r²SCAN predicts that an In atom (neighbours O at 2.15, 2.15, 2.16, 2.27 and 2.32 Å; nearest metal Ga at 3.07 Å; 2.19 Å from the defect) with the most spin in its sphere at an O vacancy with one H 2.0 Å away (charge 0; as H on metal; the missing O was bonded to 2 In and 2 Zn; the metals nearest to the vacant site are In at 2.1 Å, In at 2.2 Å, Zn at 2.2 Å, Zn at 2.4 Å and Zn at 3.4 Å) in amorphous multicomponent oxide with In, Ga and Zn cations in a mole ratio of 2:1:1 (remark: not checked against measurements; a learned potential made the glass; it may ionize in a larger cell; this method's Ga and In couplings were 30 to 70% too small in two measured radicals; the isotropic part lacks core polarization; this form is never the stable one in HSE06) has an isotropic hyperfine interaction with the indium-115 nucleus of 2207 MHz, a ¹¹⁵In HFCC (smallest-magnitude principal component) of 2163 MHz, an A_mid(¹¹⁵In) (hyperfine principal value of intermediate magnitude) of 2164 MHz and a strongest principal hyperfine coupling to the indium-115 nucleus of 2292 MHz.